Computed values

hexagonal lanthana, N at an interstitial site (N_i)
functional: DFT (r2SCAN)
remark: the guest may have taken a host atom's site
d_min(N–La), q = -3: 2.66 Å